At the OFR2 level, tetragonal Ba2CuAl7 [P-4m2] (remark: doubtful) shows a density of states within about 0.2 eV of the Fermi level of 0.369 states/eV per atom. According to GGA-PBEsol, hexagonal HfNbCS [P-6m2] has a density of states within about 0.2 eV of the Fermi level of 0.332 states/eV per atom, a shear modulus (Hill average) of 129.1 GPa, a Young's modulus (Hill average) of 319.8 GPa, an elastic constant C11 of 348.4 GPa, an elastic constant C12 of 101.8 GPa and an elastic constant C13 of 145.4 GPa.